Simulation summary

1. Ca2CdH6 (Fm-3m, #225): r²SCAN harmonic mean of the directional hole effective masses 0.239 mₑ
2. Rh4SbAs3Se4 (R3, #146): GGA-PBEsol harmonic mean of the directional hole effective masses 0.339 mₑ, G_VRH 83.69 GPa, Hill-averaged Young's modulus 210.7 GPa, highest zone-center phonon frequency of the computed cell 281.8 1/cm, excess enthalpy over a mechanical mixture of P213 RhSbSe and P213 RhAsSe 19.69 meV per atom, polycrystalline Poisson's ratio ν (Hill average) 0.259
3. MgZnSiS4 (Imma, #74): GGA-PBEsol harmonic mean of the directional hole effective masses 0.588 mₑ, G_VRH 38.20 GPa, Hill-averaged Young's modulus 99.95 GPa, highest zone-center phonon frequency of the computed cell 463.4 1/cm, excess enthalpy over a mechanical mixture of Fd-3m Mg2SiS4 and Fd-3m Zn2SiS4 4.471 meV per atom, polycrystalline Poisson's ratio ν (Hill average) 0.308
4. AgNa2YCl6 (R3, #146): LDA (remark: doubtful) harmonic mean of the directional hole effective masses 2.465 mₑ
5. Ca2SnSiAs4 (I-4, #82): BEEF-vdW harmonic mean of the directional hole effective masses 0.329 mₑ
6. LuSi2TaO8 (I-4, #82): r²SCAN-L harmonic mean of the directional hole effective masses 1.669 mₑ
7. KLi2LaP2 (P-3m1, #164): r²SCAN harmonic mean of the directional hole effective masses 0.475 mₑ
8. SrCaZr2N4 (P4mm, #99): GGA-PBEsol harmonic mean of the directional hole effective masses 0.542 mₑ
9. CsLiAg2Te2 (P-3m1): MS-PBEl harmonic mean of the directional hole effective masses 0.231 mₑ
10. ScAlTe3 (P21/m): LDA (remark: doubtful) harmonic mean of the directional hole effective masses 0.462 mₑ
11. Cs2AcLaSeS3 (Pm, #6): TM harmonic mean of the directional hole effective masses 0.826 mₑ, excess enthalpy over a mechanical mixture of P2/m Cs2AcLaS4 and P2/m Cs2AcLaSe4 1.347 meV per atom
12. YAuOSe (Cmme, #67): r²SCAN+SOC harmonic mean of the directional hole effective masses 0.286 mₑ
13. Cs2K2OI2 (I4/mmm, #139): SCAN harmonic mean of the directional hole effective masses 3.046 mₑ
14. Sr2AuN (R-3m, #166): mTASK (remark: doubtful) harmonic mean of the directional hole effective masses 2.233 mₑ
15. Li3Ba2SrP3 (R32, #155): r²SCAN harmonic mean of the directional hole effective masses 0.278 mₑ, highest zone-center phonon frequency of the computed cell 391.5 1/cm, excess enthalpy over a mechanical mixture of P-6m2 LiSrP and P-6m2 LiBaP 8.100 meV per atom
16. YNbO4 (I4_1/amd, #141): r²SCAN harmonic mean of the directional hole effective masses 1.539 mₑ